1. Sr2AgPdNi4Au4 (C2): PBEsol energy of mixing from Sr2AgPdAu8 and Sr2AgPdNi8 in the P-6m2 structure -7.505 meV/atom